Simulation summary

We ran r2SCAN meta-GGA on the (110) InCu2Ce surface [Fm-3m] (7.0 Å film) and found that its electronic density of states near the Fermi level (within about 0.2 eV) is 1.958 states/eV per atom, its electron spin polarization in an energy window around E_F is 58.03 % and its largest atomic spin magnetic moment is 0.791 μ_B.

We ran DFT (PBEsol) on the (001) surface of Cu4MnSe4 [I-42m] (16.7 Å film) and found that its electronic density of states near the Fermi level (within about 0.2 eV) is 0.399 states/eV per atom, its electron spin polarization in an energy window around E_F is 94.21 % and its largest atomic spin magnetic moment is 3.206 μ_B.

When the (11-20) In2NiPt3La2 surface [P3m1] (6.9 Å film) is calculated with r2SCAN+rVV10, the electronic density of states near the Fermi level (within about 0.2 eV) is 0.547 states/eV per atom.

We ran HSE06 hybrid DFT on the (111) Co6BSn2 surface [Fm-3m] (4.3 Å film) and found that its electronic density of states near the Fermi level (within about 0.2 eV) is 0.201 states/eV per atom and its largest atomic spin magnetic moment is 1.934 μ_B.

We ran vdW-DF-C09 on the (11-20) AuV4SiC2 surface [P-6m2] (7.3 Å film) and found that its electronic density of states near the Fermi level (within about 0.2 eV) is 0.840 states/eV per atom.

When the (10-10) surface of YScIr [P-62m] (18.3 Å film) is calculated with DFT (PBEsol), the electronic density of states near the Fermi level (within about 0.2 eV) is 1.117 states/eV per atom.

We ran HSE06 hybrid DFT on the (100) AlCuBaSi2 surface [I-4m2] (4.3 Å film) and found that its electronic density of states near the Fermi level (within about 0.2 eV) is 0.369 states/eV per atom.

When the (11-20) InZr2N surface [R-3m] (9.8 Å film) is calculated with vdW-DF3-opt2, the electronic density of states near the Fermi level (within about 0.2 eV) is 0.457 states/eV per atom.

When the (010) surface of Sr3InAlSi2 [Imm2] (11.9 Å film) is calculated with DFT (PBEsol), the electronic density of states near the Fermi level (within about 0.2 eV) is 0.468 states/eV per atom.

We ran HSE12 on Co2Pd3Ni4 [C2/m] and found that its electronic density of states near the Fermi level (within about 0.2 eV) is 0.248 states/eV per atom, its electron spin polarization in an energy window around E_F is -22.57 % and its largest atomic spin magnetic moment is 2.464 μ_B.

We ran r2SCAN meta-GGA on Al5Ni2CoRu2 [P4mm] and found that its electronic density of states near the Fermi level (within about 0.2 eV) is 0.359 states/eV per atom.

We ran r2SCAN meta-GGA on a (10-10)-oriented slab of Zr8NO2 (about 12 Å thick (on the ordered crystal's own axes)) and found that its electronic density of states near the Fermi level (within about 0.2 eV) is 0.891 states/eV per atom.

We ran HSE06 hybrid DFT on a (001)-oriented slab of BiIrO4 (about 7 Å thick (on the ordered crystal's own axes)) and found that its electronic density of states near the Fermi level (within about 0.2 eV) is 0.294 states/eV per atom.

We ran r2SCAN meta-GGA on the (100) Ba3Ge4 surface [Immm] (6.4 Å film) and found that its electronic density of states near the Fermi level (within about 0.2 eV) is 0.536 states/eV per atom.

We ran DFT (PBEsol) on the (100) SnAuPd4 surface [C2/m] (8.4 Å film) and found that its electronic density of states near the Fermi level (within about 0.2 eV) is 0.454 states/eV per atom.

When the (10-11) Pt3Ru2 surface [R-3m] (7.0 Å film) is calculated with HSEsol, the electronic density of states near the Fermi level (within about 0.2 eV) is 0.791 states/eV per atom.

When the (100) surface of Hf4Ru3Ir [I4/mmm] (9.1 Å film) is calculated with DFT (PBEsol), the electronic density of states near the Fermi level (within about 0.2 eV) is 0.539 states/eV per atom.

When the (101) MnNb5 surface [P4/mmm] (9.1 Å film) is calculated with DFT (PBEsol), the electronic density of states near the Fermi level (within about 0.2 eV) is 1.071 states/eV per atom.

We ran DFT (PBEsol) on the (100) Ta2Zr3C5 surface [C2/m] (14.0 Å film) and found that its electronic density of states near the Fermi level (within about 0.2 eV) is 0.420 states/eV per atom.

We ran DFT (PBEsol) on a (110)-oriented slab of RhTiAs (about 8 Å thick (on the ordered crystal's own axes), with Bi for the outermost As) and found that its electronic density of states near the Fermi level (within about 0.2 eV) is 0.504 states/eV per atom.

We ran r2SCAN+SOC on the (100) Bi3La surface [I4/mmm] (4.7 Å film) and found that its electronic density of states near the Fermi level (within about 0.2 eV) is 0.641 states/eV per atom.

When the (010) MoZr2HfC4 surface [C2/m] (6.4 Å film) is calculated with HSE12, the electronic density of states near the Fermi level (within about 0.2 eV) is 0.205 states/eV per atom.

We ran r2SCAN meta-GGA on Sc4Rh3Cu [P4/mmm] and found that its electronic density of states near the Fermi level (within about 0.2 eV) is 0.381 states/eV per atom.

We ran DFT-LDA on the (110) NiRh2Cs2S4 surface [Fmmm] (7.6 Å film) and found that its electronic density of states near the Fermi level (within about 0.2 eV) is 0.951 states/eV per atom, its electron spin polarization in an energy window around E_F is 7.86 % and its largest atomic spin magnetic moment is 0.478 μ_B.